With r²SCAN, we obtain for the (10-11) surface of HfNb3O6 [R-3] a surface energy of 1.0 J/m².
Calculations on the (111) surface of TiDy12Si11O41 [Cm, no. 8] with r²SCAN (remark: perhaps lowered by a distortion) yield a surface energy of 1.4 J/m².